Computed values

rev-vdW-DF2 run on F2 on clean RuAl(110), coverage 1.00 per nm², reacted: split into 2 × F (on Al and Ru), 1 F-F bond opened (remark: the same calculation in r2SCAN+rVV10 missed its lab check) finished: reactive chemisorption energy, gas-phase reference (negative = exothermic) = -7.16 eV
PBEsol on r2SCAN+rVV10 geometries run on a (100) superlattice of rutile TiO2 and HfO2, 2 and 2 cation planes in turn, stress-free, space group Pc, the ideal rutile cell's axes (remark: this method missed its lab check) finished: electronic dielectric constant along a = 5.62, electronic dielectric constant ε∞ along b = 5.75, high-frequency relative permittivity parallel to the c axis = 6.11
r2SCAN ΔSCF run on amorphous oxide with a metal composition of In:Ga:Zn = 1:2:1, O atom (of those within 4 Å) whose 1s level changes most at interstitial H (charge -1) (remark: not checked against measurements; a learned potential made the glass; without the cell's charged background, about 0.2 eV higher per unit of positive charge; most sites include a lasting rearrangement of the glass; most sites probably have a lower form) finished: mean O 1s core-level binding-energy shift over 15 sites (relative to the O mean in the defect-free film) = -0.35 eV, O 1s chemical shift with respect to the average O 1s binding energy in the defect-free film, lowest of 15 sites = -0.85 eV, O 1s BE shift vs. the defect-free film's O mean (highest of 15 sites) = 0.31 eV
HSE06 on r2SCAN geometries run on amorphous oxide with a metal composition of In:Ga:Zn = 1:3:2, O atom (neighbours Ga at 1.93 Å (which has 5 O), Ga at 1.93 Å (5 O), In at 2.09 Å (5 O); 3.69 Å from the defect) at an O vacancy (charge +1; the missing O was bonded to 1 In, 1 Ga and 1 Zn; nearest metals In at 2.3 Å, Zn at 2.3 Å, Ga at 2.6 Å, Zn at 3.2 Å and Ga at 3.6 Å) (remark: not checked against measurements; a learned potential made the glass; it may ionize in a larger cell; this form is never the stable one in HSE06) finished: isotropic component of the ¹⁷O hyperfine tensor = -54.8 MHz, principal ¹⁷O hyperfine coupling constant of smallest magnitude = -42.0 MHz, ¹⁷O hyperfine principal value (intermediate in magnitude) = -42.1 MHz, oxygen-17 principal hyperfine parameter A of largest magnitude = -80.2 MHz
r2SCAN run on beta-Si3N4 in P63/m, Pt on Si's site, net spin 0 μB at charge 0 and 1 μB at charge -1 (remark: a lower electronic state was found; such energies were too low in their lab check) finished: vertical emission energy for radiative capture of an electron by the defect in charge state 0 = 2.67 eV, Franck-Condon photoionization energy for electron release from charge -1 = 4.14 eV, classical (Franck-Condon) emission energy for radiative hole capture at charge -1 = 0.85 eV, vertical absorption energy for exciting a valence band electron to the defect at charge 0 = 2.32 eV
r2SCAN+rVV10 run on O-doped wurtzite AlN with O on 6.25% of anion sites and charge-compensating vacancies on 2.08% of cation sites, (0001) thin film biaxially strained by -3%, Al47N45O3 simulation cell finished: mean basal-plane Born effective charge of Al (⊥ c) = 2.52 e, average Born effective charge of Al along the c axis = 2.65 e, mean basal-plane Born effective charge of N (⊥ c) = -2.50 e, average Born effective charge of N along the c axis = -2.60 e, mean basal-plane Born effective charge of O (⊥ c) = -1.97 e, average Born effective charge of O along the c axis = -2.51 e
transition-state theory on rev-vdW-DF2//r2SCAN+rVV10 run on clean Cu(111), reaction Hf(NEtMe)4 → C12H31HfN4* + H* (by C-H scission; Hf(NEtMe)4 = tetrakis(ethylmethylamido)hafnium) at a full inhibitor layer of acetic acid (bound by AcOH → C2H3O2* + ½ H2; 6.7 per nm²), 1.48 nm² surface unit cell, gas-phase pressure of 10 Pa (remark: not checked against measurements; a product has no bond to the surface, and might desorb; the inhibitors move aside, over an unknown barrier; with estimated vibrations) finished: log10 of the rate constant of the reverse reaction in s⁻¹ at 250 °C = 4.4
rev-vdW-DF2 run on cyclopentadiene (C5H6) on the mixed Co/Si termination of CoSi(100) (remark: this method missed its lab check on binding energies) finished: adsorption free energy in the harmonic approximation at 200 °C and 10 Pa = -0.14 eV, adsorption free energy in the harmonic approximation at 300 °C and 10 Pa = 0.15 eV, adsorption free energy in the harmonic approximation at 400 °C and 10 Pa = 0.43 eV
r2SCAN+rVV10 run on isolated HfO2(011) slab of 4 cation layers cleaved from the bulk polar orthorhombic Pmn21 phase, hkl for a 3.4 × 5.1 × 3.8 Å cell, adsorbate-free, P+ and P− faces assigned as cut (remark: this method missed its lab check; the film left that phase as it relaxed, and what it became depends on the search) finished: interlayer relaxation between cation layers 1 and 2 relative to the bulk (numbered from the positive polar surface) = 3.8 %, interlayer relaxation between cation layers 2 and 3 relative to the bulk (numbered from the positive polar surface) = 3.5 %, interlayer relaxation between cation layers 3 and 4 relative to the bulk (numbered from the positive polar surface) = 3.8 %
optB88-vdW//rev-vdW-DF2 run on C2H4* → 2 CH2* on the Ru/Si-terminated (110) surface of CsCl-type RuSi (remark: the same calculation in rev-vdW-DF2 missed its lab check) finished: ETS − EIS, with the adsorbed reactant as initial state = 2.00 eV, ETS relative to the gas-phase reactant = 1.08 eV
HSE06 run on SiO2 on Si(001) (model 3), Si atom (bonded to 1 O at 1.64 Å and 3 Si at 2.33 to 2.35 Å; 3.0 Å from the defect's centre; 2.4 Å into the Si from the interface) at a regular Si-Si bond with added H (charge -1; 0.5 Å into the Si from the interface) in a stack (remark: one small model of the interface; the passivant doesn't stay bonded at the defect; the named bond stays whole, and another breaks) finished: Si IAO charge (ground state) = 0.47 e
r2SCAN run on amorphous oxide with a metal composition of In:Ga:Zn = 4:2:3, In atom (with a share of the trapped electrons; neighbours O at 2.16, 2.22 and 2.26 Å; H at 2.28 Å; nearest metal In at 2.80 Å; 1.71 Å from the defect) at an O vacancy holding one H (charge -1; as H on metal; the missing O was bonded to 2 In and 1 Zn; nearest metals In at 1.7 Å, In at 2.1 Å, Zn at 2.1 Å, In at 3.4 Å and In at 3.5 Å) (remark: not checked against measurements; a learned potential made the glass; metals trap two of the electrons, and in HSE06 such forms are almost never as stable as charge +1; without the cell's charged background, about 0.2 eV higher per unit of positive charge; with the core hole its sign may differ) finished: initial-state In 1s core-level shift (CLS) from the mean In binding energy in the defect-free film = 0.76 eV, initial-state In 1s core-level binding energy shift relative to the same atom in the defect-free structure = 0.48 eV